Relaxed structures from a DFT study of one CO molecule in amorphous GeSe2

They can include metastable forms, forms that only their symmetry keeps from distorting, and reference structures, such as a clean host or a free molecule. Many lattices were held, and may come from another functional. Learned potentials proposed many of the starting structures, and made any amorphous part.

A cell of the film with one added CO (1 C, 34 Ge, 1 O and 68 Se atoms), relaxed in r2SCAN+rVV10:
104
Lattice="14.85 -0.4396 0.6758 -0.4417 14.331 0.0771 0.707 0.0677 14.2996" pbc="T T T"
Se 12.51 0.198 0.717
Se 2.893 3.977 0.883
Se 13.381 6.017 0.874
Se 6.665 3.243 0.969
Se 0.22 9.773 0.971
Ge 4.415 2.097 1.402
Ge 12.946 8.275 1.447
Se 10.208 3.286 1.619
Se 8.524 9.631 2.115
Ge 12.216 4.436 2.274
Se 2.941 12.965 2.35
Se 14.185 3.169 2.592
Se 6.315 6.861 2.595
Ge 13.193 1.048 2.844
Ge 8.783 7.181 2.772
Ge 6.25 4.557 2.921
Ge 5.194 11.932 2.927
Se 3.125 8.495 2.952
Se 9.824 -0.086 3.107
Ge 0.801 8.93 3.098
Se 11.721 8.73 3.424
Se 1.677 1.765 3.609
Se 6.218 -0.099 3.697
Se 14.956 -0.337 3.759
Se 4.023 4.197 3.767
C 11.955 12.103 4.304
Se 7.873 3.658 4.399
Se 11.306 4.979 4.417
Se 11.452 0.982 4.471
Se 14.775 6.407 4.512
Ge 12.508 6.961 4.785
Se 0.406 10.55 4.794
Ge 7.803 13.829 4.903
Se 3.269 7.904 5.221
O 11.492 11.697 5.261
Se 3.925 11.856 5.329
Se 8.285 7.515 5.503
Se 7.917 11.511 5.51
Ge 1.113 2.157 5.923
Ge 2.433 10.028 5.925
Ge 4.376 3.718 6.059
Ge 7.7 5.249 6.121
Se 8.989 0.841 6.663
Se 5.178 1.663 6.731
Ge 5.911 11.414 6.717
Se 1.753 0.027 6.792
Se 13.633 2.281 6.758
Se 2.135 4.085 6.853
Se 12.101 7.793 6.971
Se 5.601 5.449 7.193
Ge 9.848 7.189 7.316
Se 5.741 9.148 7.314
Se 9.456 4.869 7.673
Se 0.339 7.216 8.225
Se 2.089 10.716 8.156
Se 12.557 13.106 8.212
Se 5.492 13.118 8.278
Ge 7.915 0.026 8.63
Ge 13.19 1.052 8.746
Ge 5.086 2.694 9.024
Ge 1.534 0.368 9.105
Ge 0.313 9.435 9.146
Se 9.264 8.527 9.198
Se 3.899 7.09 9.556
Ge 5.726 8.63 9.646
Se 11.198 1.92 9.679
Se 12.9 9.825 9.759
Se 7.231 1.829 9.953
Se 3.741 0.473 10.065
Se 7.57 7.16 10.066
Se 8.736 12.911 10.142
Se 0.577 5.941 10.182
Ge 13.162 12.13 10.259
Se 14.852 1.62 10.372
Se 0.53 12.757 10.389
Se 5.799 10.74 10.632
Ge 10.682 0.061 11.117
Ge 2.215 7.396 11.162
Se 12.043 6.967 11.376
Se 1.01 9.399 11.407
Se 2.385 3.523 11.608
Se 9.139 4.216 11.897
Se 5.885 4.552 11.857
Se 11.925 12.987 12.084
Ge 3.226 1.417 12.241
Se 9.401 9.751 12.429
Ge 11.131 5.156 12.632
Se 12.901 3.54 12.802
Ge 3.875 4.783 13.006
Ge 5.475 10.646 12.989
Se 3.305 11.592 12.958
Ge 11.147 8.313 13.119
Se 9.852 0.837 13.227
Se 5.36 0.93 13.315
Se 2.86 6.922 13.359
Ge 7.596 5.373 13.479
Se 1.879 0.229 13.77
Se 6.018 8.6 14.062
Se 12.714 9.783 14.119
Se 7.077 12.047 14.077
Ge 11.753 1.97 14.175
Ge 8.066 9.848 14.414
Ge 3.493 13.451 14.386
Se 10.55 6.521 14.562

A cell of the film with one added CO (1 C, 34 Ge, 1 O and 68 Se atoms), relaxed in r2SCAN+rVV10:
104
Lattice="14.85 -0.4396 0.6758 -0.4417 14.331 0.0771 0.707 0.0677 14.2996" pbc="T T T"
Se 12.499 0.219 0.666
Se 2.892 3.976 0.887
Se 13.383 6.046 0.897
Se 6.666 3.247 0.959
Se 0.212 9.782 1.038
Ge 4.419 2.098 1.408
Ge 12.939 8.288 1.517
Se 10.215 3.312 1.593
Se 8.512 9.63 2.148
Ge 12.226 4.441 2.268
Se 2.934 12.955 2.358
Se 14.195 3.169 2.529
Se 6.322 6.854 2.61
Ge 13.192 1.055 2.797
Ge 8.789 7.174 2.781
Ge 6.258 4.547 2.922
Ge 5.19 11.923 2.932
Se 3.136 8.487 2.983
Se 9.695 0.133 3.091
Ge 0.812 8.91 3.149
O 12.131 12.064 3.084
Se 11.716 8.674 3.514
Se 1.673 1.774 3.588
Se 14.966 -0.324 3.709
Se 6.2 -0.101 3.698
Se 4.031 4.18 3.765
C 11.315 11.912 3.866
Se 11.465 0.967 4.442
Se 7.872 3.633 4.399
Se 11.326 4.921 4.429
Se 14.803 6.37 4.539
Ge 12.53 6.891 4.834
Se 0.422 10.514 4.859
Ge 7.787 13.854 4.913
Se 3.312 7.894 5.25
Se 3.942 11.849 5.344
Se 8.323 7.477 5.523
Se 7.949 11.535 5.504
Ge 1.114 2.153 5.905
Ge 2.471 10.012 5.958
Ge 4.377 3.709 6.061
Ge 7.697 5.22 6.123
Se 8.984 0.856 6.675
Se 5.183 1.659 6.744
Se 13.636 2.275 6.731
Ge 5.942 11.426 6.716
Se 1.762 0.026 6.775
Se 2.131 4.082 6.837
Se 12.128 7.671 7.038
Se 5.593 5.452 7.181
Se 5.854 9.159 7.325
Ge 9.858 7.12 7.355
Se 9.431 4.805 7.69
Se 0.371 7.225 8.217
Se 2.14 10.707 8.188
Se 12.561 13.104 8.182
Se 5.503 13.119 8.282
Ge 7.92 0.033 8.641
Ge 13.195 1.05 8.719
Ge 5.088 2.693 9.034
Ge 1.542 0.372 9.088
Ge 0.339 9.44 9.15
Se 9.292 8.459 9.24
Se 3.896 7.138 9.551
Se 11.212 1.923 9.662
Ge 5.741 8.653 9.656
Se 12.925 9.828 9.728
Se 7.23 1.828 9.973
Se 3.745 0.47 10.06
Se 7.55 7.143 10.09
Se 8.75 12.914 10.137
Se 0.597 5.94 10.168
Ge 13.169 12.133 10.232
Se 14.853 1.619 10.349
Se 0.532 12.763 10.373
Se 5.859 10.757 10.654
Ge 10.696 0.068 11.103
Ge 2.216 7.403 11.17
Se 12.097 7.02 11.422
Se 0.988 9.393 11.424
Se 2.38 3.511 11.616
Se 9.153 4.27 11.871
Se 5.881 4.553 11.858
Se 11.935 12.986 12.063
Ge 3.221 1.401 12.241
Se 9.407 9.759 12.454
Ge 11.143 5.198 12.626
Se 12.908 3.579 12.779
Ge 3.872 4.776 13.008
Ge 5.482 10.646 13.003
Se 3.304 11.572 12.97
Se 9.854 0.876 13.193
Ge 11.163 8.343 13.163
Se 5.352 0.915 13.319
Se 2.859 6.916 13.364
Ge 7.595 5.389 13.473
Se 1.872 0.212 13.767
Ge 11.758 2.004 14.14
Se 6.022 8.6 14.078
Se 7.074 12.048 14.107
Se 12.7 9.816 14.207
Ge 8.068 9.848 14.437
Ge 3.487 13.439 14.393
Se 10.551 6.532 14.575

A cell of the film with one added CO (1 C, 34 Ge, 1 O and 68 Se atoms), relaxed in r2SCAN+rVV10:
104
Lattice="14.85 -0.4396 0.6758 -0.4417 14.331 0.0771 0.707 0.0677 14.2996" pbc="T T T"
Se 2.848 4.002 0.861
Se 6.676 3.276 0.959
Se 13.389 6.134 0.973
Se 0.181 9.845 0.977
Ge 4.406 2.147 1.348
Se 10.286 3.358 1.545
Ge 12.886 8.4 1.474
Se 8.466 9.684 2.152
Ge 12.196 4.589 2.349
Se 3.446 13.225 2.415
Ge 13.065 1.151 2.602
Se 6.217 6.857 2.611
Ge 8.685 7.226 2.808
Ge 5.516 11.768 2.775
Se 14.07 3.266 2.92
Ge 6.206 4.546 2.921
Se 3.043 8.458 2.934
Ge 0.755 9.028 3.118
Se 10.792 0.879 3.301
Se 11.661 8.938 3.432
Se 1.468 1.564 3.527
Se 14.589 -0.375 3.68
Se 3.971 4.101 3.714
Se 6.637 13.861 3.699
Se 10.55 12.921 4.112
Se 7.825 3.665 4.413
Se 11.146 5.199 4.406
Se 14.649 6.588 4.672
Se 0.522 10.771 4.718
Ge 12.375 7.165 4.822
Ge 8.414 13.217 5.112
Se 3.222 7.979 5.227
Se 4.205 11.811 5.267
Se 8.029 7.563 5.474
Ge 0.975 2.004 5.854
Ge 2.513 10.175 5.87
Ge 4.286 3.58 6.003
Ge 7.554 5.272 6.104
Se 8.168 11.064 6.056
Se 13.482 2.022 6.631
Se 9.275 0.594 6.679
Se 5.181 1.554 6.653
Se 2.019 3.952 6.731
Se 1.274 14.258 6.846
Ge 5.975 11.267 6.861
Se 11.837 8.062 6.955
Se 5.422 5.388 7.119
Ge 9.62 7.327 7.29
Se 5.436 9.062 7.479
Se 9.305 4.998 7.682
C 12.905 5.027 7.917
Se 0.542 7.374 8.13
Se 2.122 10.923 8.086
Se 12.501 13.004 8.25
Se 5.58 13.087 8.3
Ge 8.035 -0.037 8.601
Ge 13.126 0.963 8.718
Ge 5.109 2.593 8.946
O 12.496 4.788 8.957
Ge 1.514 0.337 9.08
Ge 0.433 9.563 9.099
Se 9.075 8.666 9.181
Se 11.173 1.837 9.726
Se 3.913 6.914 9.705
Se 7.311 1.85 9.8
Ge 5.643 8.548 9.794
Se 12.979 9.799 9.756
Se 3.714 0.411 10.075
Se 0.466 6.067 10.083
Se 7.559 7.192 10.196
Se 14.823 1.604 10.286
Ge 13.14 12.095 10.308
Se 8.67 12.869 10.28
Se 0.504 12.78 10.446
Se 5.581 10.704 10.688
Ge 10.679 -0.001 11.176
Ge 2.149 7.393 11.164
Se 11.902 7.113 11.3
Se 1.178 9.515 11.348
Se 2.349 3.496 11.573
Se 9.075 4.245 11.913
Se 5.848 4.549 11.874
Se 11.927 12.937 12.146
Ge 3.24 1.42 12.241
Se 9.355 9.852 12.457
Se 12.856 3.763 12.631
Ge 11.037 5.293 12.559
Ge 3.808 4.787 12.979
Ge 11.108 8.414 13.114
Ge 5.422 10.657 13.055
Se 5.431 1.009 13.216
Se 3.28 11.631 13.176
Se 9.93 0.892 13.27
Se 2.742 6.895 13.369
Ge 7.533 5.402 13.495
Se 2.025 0.289 13.935
Ge 11.861 2.121 14.012
Se 5.995 8.611 14.1
Se 12.706 9.868 14.088
Se 7.055 12.072 14.115
Ge 8.038 9.867 14.437
Se 10.521 6.613 14.545
Ge 3.689 13.548 14.463
Se 13.681 0.693 14.571

A cell of the film with one added CO (1 C, 34 Ge, 1 O and 68 Se atoms), relaxed in r2SCAN+rVV10:
104
Lattice="14.85 -0.4396 0.6758 -0.4417 14.331 0.0771 0.707 0.0677 14.2996" pbc="T T T"
Se 2.888 4.088 0.889
Se 13.391 6.113 0.946
Se 0.167 9.845 0.929
Se 6.672 3.22 0.975
O 9.583 12.444 0.98
Ge 4.369 2.157 1.349
C 10.658 12.325 1.344
Ge 12.883 8.376 1.441
Se 10.302 3.326 1.555
Se 8.454 9.571 2.167
Ge 12.221 4.566 2.336
Se 3.511 13.241 2.422
Ge 13.096 1.153 2.603
Se 6.216 6.806 2.622
Ge 8.681 7.123 2.802
Ge 5.568 11.77 2.806
Se 14.114 3.265 2.88
Ge 6.211 4.498 2.935
Se 3.059 8.481 2.878
Ge 0.768 9.042 3.065
Se 10.852 0.92 3.398
Se 11.659 8.92 3.402
Se 1.486 1.594 3.554
Se 14.622 -0.359 3.695
Se 3.982 4.067 3.744
Se 6.728 13.868 3.68
Se 7.846 3.628 4.417
Se 11.195 5.164 4.404
Se 10.684 13.078 4.499
Se 14.676 6.594 4.616
Se 0.534 10.789 4.657
Ge 12.397 7.151 4.786
Se 3.243 8.004 5.172
Ge 8.422 13.276 5.212
Se 4.219 11.837 5.274
Se 8.074 7.529 5.463
Ge 2.511 10.188 5.825
Ge 0.979 2.067 5.876
Ge 4.309 3.579 6.038
Ge 7.6 5.238 6.109
Se 8.167 11.109 6.122
Se 5.178 1.554 6.715
Se 13.505 2.172 6.685
Se 9.118 0.693 6.766
Se 2.051 3.991 6.765
Ge 5.961 11.281 6.895
Se 1.257 14.31 6.857
Se 11.902 7.974 6.954
Se 5.47 5.389 7.121
Ge 9.667 7.293 7.279
Se 5.443 9.056 7.452
Se 9.36 4.967 7.679
Se 2.093 10.886 8.048
Se 0.421 7.326 8.115
Se 12.485 13.072 8.212
Se 5.514 13.059 8.374
Ge 7.941 -0.019 8.685
Ge 13.124 1.025 8.72
Ge 5.062 2.621 8.995
Ge 0.38 9.537 9.05
Ge 1.496 0.362 9.094
Se 9.076 8.646 9.151
Se 3.878 6.891 9.641
Se 11.164 1.89 9.712
Se 12.936 9.828 9.719
Ge 5.632 8.505 9.763
Se 7.228 1.843 9.918
Se 3.691 0.44 10.095
Se 0.431 6.048 10.085
Se 7.565 7.166 10.167
Se 14.809 1.619 10.321
Ge 13.128 12.127 10.257
Se 8.664 12.892 10.298
Se 0.49 12.774 10.411
Se 5.542 10.648 10.69
Ge 2.133 7.387 11.117
Ge 10.676 0.043 11.16
Se 11.873 7.065 11.235
Se 1.155 9.507 11.289
Se 2.317 3.505 11.639
Se 9.054 4.235 11.895
Se 5.835 4.585 11.866
Se 11.934 12.978 12.104
Ge 3.229 1.428 12.271
Ge 11.024 5.271 12.537
Se 9.361 9.839 12.45
Se 12.86 3.766 12.623
Ge 3.804 4.823 12.987
Ge 11.108 8.374 13.056
Ge 5.428 10.614 13.062
Se 9.926 0.936 13.247
Se 5.428 1.018 13.22
Se 3.297 11.621 13.19
Se 2.74 6.939 13.329
Ge 7.532 5.366 13.512
Se 2.039 0.276 13.967
Ge 11.87 2.124 14.002
Se 12.741 9.802 14.002
Se 6.005 8.559 14.09
Se 7.071 12.016 14.117
Ge 8.049 9.811 14.436
Se 10.527 6.596 14.514
Ge 3.715 13.542 14.473
Se 13.701 0.717 14.563

A cell of the film with one added CO (1 C, 34 Ge, 1 O and 68 Se atoms), relaxed in r2SCAN+rVV10:
104
Lattice="14.85 -0.4396 0.6758 -0.4417 14.331 0.0771 0.707 0.0677 14.2996" pbc="T T T"
Se 0.159 9.686 0.813
Se 2.921 4.289 0.902
Se 6.651 3.146 1.001
Se 13.427 6.017 1.067
Ge 4.266 2.245 1.327
Ge 12.854 8.275 1.469
Se 10.293 3.257 1.613
Se 8.515 9.594 2.144
Ge 12.205 4.483 2.409
Se 3.836 13.512 2.435
Se 6.278 6.756 2.625
Ge 13.095 1.085 2.681
Ge 8.738 7.14 2.834
Se 3.116 8.053 2.792
Ge 5.662 11.764 2.785
Ge 0.91 8.922 2.913
Se 14.104 3.199 2.968
Ge 6.257 4.447 2.954
Se 10.828 0.793 3.377
Se 11.651 8.871 3.436
Se 1.477 1.559 3.603
Se 4.014 4.017 3.738
Se 6.854 13.785 3.743
Se 14.607 -0.408 3.812
Se 1.206 11.015 3.961
Se 10.704 12.891 4.307
Se 7.865 3.542 4.44
Se 11.205 5.127 4.467
Se 14.706 6.722 4.829
Ge 12.388 7.128 4.852
Se 3.272 7.915 5.135
Se 4.429 11.804 5.289
Ge 8.547 13.138 5.259
Se 8.053 7.444 5.513
Ge 2.662 10.183 5.627
Ge 0.948 2.067 5.912
Ge 4.301 3.497 6.036
Ge 7.584 5.147 6.128
O 12.961 10.957 6.054
Se 8.307 11.008 6.26
C 13.655 10.171 6.506
Se 5.185 1.477 6.72
Se 9.303 0.578 6.779
Se 13.48 2.182 6.775
Se 2.063 3.973 6.771
Se 1.218 14.306 6.87
Ge 6.08 11.213 6.972
Se 5.438 5.326 7.089
Se 11.851 7.782 7.067
Ge 9.599 7.177 7.352
Se 5.388 9.03 7.503
Se 9.271 4.858 7.763
Se 1.932 10.928 7.778
Se 0.397 7.301 8.035
Se 12.44 13.101 8.309
Se 5.619 13.018 8.42
Ge 8.048 -0.059 8.685
Ge 13.122 1.037 8.823
Ge 0.347 9.528 8.921
Ge 5.108 2.568 8.988
Ge 1.498 0.343 9.11
Se 9.041 8.565 9.206
Se 3.856 6.78 9.591
Se 11.153 1.869 9.83
Ge 5.582 8.414 9.796
Se 12.885 9.794 9.776
Se 7.305 1.837 9.856
Se 0.372 6.058 10.028
Se 3.69 0.401 10.125
Se 7.521 7.11 10.252
Ge 13.12 12.091 10.308
Se 14.836 1.602 10.397
Se 0.518 12.71 10.366
Se 8.687 12.856 10.361
Se 5.337 10.548 10.732
Ge 2.102 7.383 11.016
Se 1.251 9.554 11.116
Ge 10.701 -0.017 11.249
Se 11.876 6.975 11.282
Se 2.325 3.506 11.659
Se 5.852 4.588 11.869
Se 9.071 4.148 11.959
Se 11.97 12.927 12.189
Ge 3.252 1.434 12.283
Se 9.38 9.763 12.438
Ge 11.043 5.18 12.6
Se 12.881 3.677 12.71
Ge 3.809 4.873 12.964
Ge 11.107 8.3 13.085
Ge 5.426 10.567 13.103
Se 5.466 1.061 13.178
Se 2.72 6.985 13.235
Se 9.953 0.819 13.363
Se 3.322 11.601 13.416
Ge 7.543 5.302 13.556
Se 2.12 0.318 14.051
Ge 11.891 2.03 14.091
Se 6.047 8.514 14.102
Se 12.712 9.736 14.059
Se 7.125 11.978 14.051
Ge 8.081 9.779 14.428
Ge 3.824 13.613 14.525
Se 10.547 6.529 14.564
Se 13.717 0.609 14.652

A cell of the film with one added CO (1 C, 34 Ge, 1 O and 68 Se atoms), relaxed in r2SCAN+rVV10:
104
Lattice="14.85 -0.4396 0.6758 -0.4417 14.331 0.0771 0.707 0.0677 14.2996" pbc="T T T"
Se 13.193 6.155 0.693
Se 0.151 9.938 0.756
Se 6.657 3.309 0.997
Se 2.825 3.963 0.951
Ge 12.875 8.429 1.33
Ge 4.423 2.14 1.427
Se 10.236 3.356 1.526
Se 8.502 9.746 2.113
Ge 12.17 4.615 2.216
Se 3.374 13.205 2.423
Ge 13.026 1.186 2.612
Se 6.241 6.901 2.601
Se 3.101 8.58 2.697
Se 14.056 3.308 2.77
Ge 8.709 7.285 2.776
Ge 5.479 11.819 2.817
Ge 0.803 9.134 2.868
Ge 6.21 4.596 2.954
Se 11.673 9.003 3.304
Se 10.762 0.947 3.358
Se 1.439 1.66 3.564
Se 14.559 -0.289 3.746
Se 6.582 13.929 3.706
Se 3.984 4.189 3.781
Se 14.639 6.617 4.145
Se 10.504 12.979 4.141
Se 11.173 5.243 4.294
Se 7.823 3.69 4.436
Se 0.574 10.858 4.482
Ge 12.399 7.217 4.659
Se 3.317 8.061 4.975
Ge 8.354 13.268 5.118
Se 4.136 11.883 5.305
Se 8.07 7.572 5.461
Ge 2.477 10.175 5.744
Ge 0.995 2.096 5.901
Se 8.084 11.098 6.015
Ge 4.322 3.647 6.06
Ge 7.594 5.292 6.136
C 0.541 7.281 6.232
O 0.114 8.33 6.444
Se 9.215 0.625 6.7
Se 5.214 1.616 6.697
Se 13.513 2.165 6.731
Se 1.746 0.018 6.802
Se 2.062 4.016 6.796
Se 11.915 8.027 6.858
Ge 5.912 11.286 6.876
Se 5.487 5.424 7.21
Ge 9.689 7.331 7.237
Se 5.455 9.036 7.419
Se 9.402 5.007 7.65
Se 2.13 10.532 8.063
Se 12.547 13.041 8.219
Se 5.532 13.097 8.329
Ge 8.001 -0.048 8.623
Ge 13.145 0.994 8.754
Ge 5.127 2.64 8.994
Ge 1.529 0.401 9.115
Se 9.077 8.669 9.127
Ge 0.379 9.343 9.234
Se 15.029 6.491 9.589
Se 11.154 1.828 9.712
Ge 5.613 8.519 9.747
Se 3.796 6.965 9.773
Se 12.979 9.759 9.792
Se 7.296 1.812 9.869
Se 3.711 0.51 10.139
Se 7.561 7.177 10.114
Se 8.691 12.831 10.236
Se 14.82 1.639 10.346
Ge 13.194 12.082 10.258
Se 0.557 12.773 10.376
Se 5.598 10.678 10.642
Ge 10.683 -0.031 11.15
Se 0.396 6.176 11.096
Se 11.758 7.023 11.229
Se 1.292 9.686 11.403
Ge 2.289 7.555 11.483
Se 2.246 3.592 11.71
Se 5.765 4.521 11.91
Se 8.97 4.173 11.951
Se 11.972 12.943 12.093
Ge 3.22 1.514 12.314
Se 9.342 9.905 12.381
Se 12.742 3.708 12.634
Ge 10.92 5.245 12.565
Ge 11.035 8.395 13.02
Ge 5.468 10.686 13.02
Ge 3.787 4.827 13.094
Se 3.344 11.7 13.101
Se 9.88 0.809 13.248
Se 5.416 1.071 13.289
Ge 7.459 5.398 13.502
Se 3.009 7.037 13.64
Se 2.001 0.279 13.935
Se 12.662 9.852 13.936
Ge 11.779 2.054 14.025
Se 6.062 8.647 14.07
Se 7.068 12.124 14.092
Ge 8.076 9.935 14.399
Se 10.378 6.647 14.487
Ge 3.677 13.576 14.468
Se 13.597 0.631 14.605

A cell of the film with one added CO (1 C, 34 Ge, 1 O and 68 Se atoms), relaxed in r2SCAN+rVV10:
104
Lattice="14.4029 -0.4137 -0.1666 -0.4284 14.7986 0.2895 -0.1702 0.2859 14.8278" pbc="T T T"
Se 12.726 0.107 -0.11
Ge 5.499 6.88 0.25
Se 5.32 4.496 0.517
Se 8.882 5.46 0.473
Se 9.096 12.706 0.849
Se 9.643 1.923 1.028
Se 0.65 12.656 1.002
Se 5.676 11.403 1.147
C 9.588 8.577 1.399
Ge 6.917 13.394 1.383
Se 12.677 5.111 1.508
O 8.858 9.446 1.465
Ge 3.393 8.197 1.983
Se 13.394 9 2.158
Se 5.668 7.746 2.483
Se 0.694 1.453 2.622
Se 1.847 6.525 2.623
Ge 5.062 4.34 2.88
Ge 12.482 6.958 2.978
Se 2.561 10.112 3.046
Se 11.624 -0.241 3.138
Se 7.436 -0.098 3.079
Se 4.547 2.003 3.195
Ge 4.443 11.543 3.16
Se 3.39 13.641 3.27
Se 7.161 4.735 3.933
Se 10.398 7.223 4.141
Ge 2.31 2.07 4.169
Ge 3.281 5.481 4.15
Ge 13.826 -0.101 4.331
Se -0.249 12.733 4.393
Se 13.828 6.489 4.901
Se 5.962 11.038 4.915
Ge 10.407 0.028 5.1
Ge 1.878 13.338 5.132
Ge 6.695 13.263 5.246
Se 9.334 2.203 5.306
Se 11.376 3.476 5.278
Ge 6.361 1.791 5.368
Se 1.875 4.058 5.365
Se 4.36 6.866 5.731
Se 2.304 0.615 6.031
Ge 6.126 5.246 6.029
Ge 11.934 7.461 5.955
Se 12.08 9.832 6.08
Se 8.869 12.839 6.079
Se 1.588 10.006 6.741
Se 5.296 14.451 6.732
Se 12.144 0.354 6.86
Se 2.802 11.994 6.901
Se 5.376 3.251 7.058
Se 7.923 6.365 7.106
Ge 11.76 4.151 7.552
Ge 13.905 10.2 7.583
Se 13.962 3.384 7.979
Se 11.511 6.475 8.056
Se 5.083 9.011 8.148
Se 1.666 6.788 8.198
Se -0.183 12.923 8.297
Ge 12.048 13.177 8.687
Ge 10.791 0.995 8.83
Se 10.462 11.474 8.755
Ge 6.739 7.416 8.865
Se 8.623 0.098 8.961
Se 6.661 11.506 9.055
Se 10.255 3.267 9.156
Ge 3.626 7.572 9.35
Se 13.331 9.145 9.629
Ge 8.618 12.63 9.798
Se 2.436 0.248 10.031
Se 5.245 5.937 9.978
Ge 0.57 7.873 10.033
Se 8.56 8.312 10.105
Se 12.358 -0.126 10.241
Se 2.481 4.052 10.22
Ge 0.135 4.36 10.398
Se 6.018 0.048 10.903
Ge 7.302 10.17 10.939
Se 2.522 8.712 11.097
Se 13.718 5.925 11.193
Ge 1.916 2.097 11.453
Se 14.1 2.297 11.89
Se 8.584 11.842 12.044
Ge 3.428 14.554 12.162
Se 9.556 0.504 12.368
Se 5.591 9.384 12.373
Se -0.354 13.554 12.391
Se 7.203 3.411 12.517
Ge 7.242 1.025 12.675
Se 11.021 4.302 12.947
Se 3.353 12.301 12.932
Se 3.181 1.475 13.362
Se 6.978 7.678 13.431
Se 11.442 7.983 13.407
Se 0.456 9.855 13.561
Ge 1.101 12.168 13.661
Ge 8.993 3.71 14.057
Se 11.378 11.335 14.295
Se 3.294 8.249 14.45
Ge 12.973 13.078 14.352
Ge 10.181 0.291 14.641
Ge 11.013 6 14.606
Se 6.136 0.664 14.73
Ge 12.818 9.485 14.652

A cell of the film with one added CO (1 C, 34 Ge, 1 O and 68 Se atoms), relaxed in r2SCAN+rVV10:
104
Lattice="14.4029 -0.4137 -0.1666 -0.4284 14.7986 0.2895 -0.1702 0.2859 14.8278" pbc="T T T"
Ge 5.531 6.933 0.286
Se 5.34 4.544 0.519
Se 8.902 5.429 0.491
Se 9.077 12.691 0.832
Se 0.698 12.65 0.947
Se 9.649 1.896 1.009
Se 5.663 11.401 1.117
Ge 6.902 13.395 1.359
Se 12.72 5.03 1.479
Ge 3.426 8.22 2.027
Se 13.569 8.879 2.145
Se 5.697 7.759 2.533
Se 0.68 1.433 2.601
Se 1.871 6.55 2.648
Ge 5.072 4.342 2.879
Ge 12.546 6.886 2.943
Se 11.638 -0.266 3.1
Se 7.443 -0.097 3.054
Se 2.577 10.125 3.086
Ge 4.461 11.546 3.15
Se 4.55 2.004 3.164
Se 3.42 13.649 3.252
Se 7.165 4.728 3.945
Se 10.433 7.248 4.013
Ge 2.31 2.055 4.133
Ge 3.292 5.47 4.157
Ge 13.835 -0.156 4.293
Se -0.213 12.696 4.343
Se 13.819 6.405 4.905
Se 5.993 11.037 4.89
Ge 10.43 0.021 5.066
Ge 1.903 13.321 5.101
Se 11.392 3.477 5.234
Ge 6.71 13.265 5.223
Se 9.36 2.196 5.27
Se 1.87 4.036 5.34
Ge 6.367 1.784 5.355
Se 4.355 6.845 5.754
Ge 11.926 7.459 5.88
Se 2.301 0.6 5.997
Ge 6.123 5.229 6.041
Se 12.132 9.824 6.012
Se 8.884 12.841 6.051
Se 5.305 14.441 6.712
Se 12.179 0.349 6.808
Se 1.632 9.984 6.752
Se 2.83 11.986 6.876
Se 5.373 3.227 7.055
Se 7.913 6.357 7.115
Ge 11.768 4.156 7.511
Ge 13.932 10.184 7.554
Se 13.967 3.396 7.973
Se 11.48 6.485 7.983
Se 1.659 6.782 8.2
Se 5.073 9.005 8.184
Se -0.157 12.912 8.25
Ge 12.075 13.171 8.639
Se 10.492 11.464 8.69
Ge 10.805 0.987 8.774
Se 8.642 0.076 8.937
Ge 6.732 7.403 8.879
Se 10.26 3.258 9.105
Se 6.691 11.492 9.056
Ge 3.618 7.547 9.368
Se 13.342 9.158 9.607
Ge 8.663 12.611 9.767
Se 2.389 0.286 10.016
Se 5.242 5.914 9.983
Ge 0.55 7.857 10.034
Se 8.566 8.282 10.11
Se 12.366 -0.136 10.194
Se 2.43 4.088 10.316
Ge 0.075 4.362 10.412
Se 5.99 0.06 10.881
Ge 7.343 10.163 10.938
Se 13.603 5.936 11.136
Se 2.506 8.628 11.147
Ge 1.852 2.095 11.48
Se 14.017 2.279 11.879
Se 8.676 11.815 12.01
Ge 3.391 14.56 12.132
Se 9.541 0.5 12.342
Se 5.627 9.41 12.384
Se -0.426 13.477 12.353
Se 7.193 3.412 12.515
Ge 7.226 1.025 12.654
Se 3.325 12.285 12.838
Se 11.011 4.281 12.923
Se 3.115 1.43 13.379
Se 7.011 7.719 13.467
Se 11.332 8.016 13.528
Se 0.437 9.821 13.518
Ge 1.085 12.134 13.602
Ge 8.99 3.692 14.049
O 1.387 5.39 14.063
Ge 12.975 13.043 14.352
Se 3.343 8.329 14.493
Se 11.386 11.3 14.455
Ge 10.177 0.268 14.611
Ge 11.03 5.95 14.613
Se 12.555 0.366 14.685
Se 6.118 0.661 14.707
C 1.608 4.442 14.65
Ge 12.85 9.448 14.684
